## tetragonal Zn₂AuBaSi (space group I4mm, no. 107)
PET-OMat-S (machine-learned potential) results
shear modulus (Hill average): 25.20 GPa
Young's modulus (Hill average): 65.99 GPa
elastic constant C11: 90.61 GPa
elastic constant C12: 32.07 GPa
elastic constant C13: 46.94 GPa
elastic constant C33: 87.54 GPa

## tetragonal LiRbTe (space group P4/nmm, no. 129)
DFT-r2SCAN results
shear modulus (Hill average): 11.10 GPa
Young's modulus (Hill average): 27.95 GPa
elastic constant C11: 37.72 GPa
elastic constant C12: 9.23 GPa
elastic constant C13: 12.68 GPa
elastic constant C33: 29.84 GPa

## trigonal BiCdSb (space group P3m1, no. 156)
PET-OMat-S (machine-learned potential) results
shear modulus (Hill average): 7.75 GPa
Young's modulus (Hill average): 21.29 GPa
elastic constant C11: 44.77 GPa
elastic constant C12: 28.13 GPa
elastic constant C13: 24.21 GPa
elastic constant C33: 26.69 GPa

## trigonal KRbGeF₆ (space group P3m1, no. 156)
SevenNet-0 (machine-learned potential) results
shear modulus (Hill average): 8.04 GPa
Young's modulus (Hill average): 20.96 GPa
highest zone-centre vibration of the computed cell: 544.7 cm⁻¹
energy of mixing from K2GeF6 and Rb2GeF6 in the P-3m1 structure: 3.235 meV/atom
Poisson's ratio (Hill average): 0.303
longitudinal speed of sound in a polycrystal: 2.840 km/s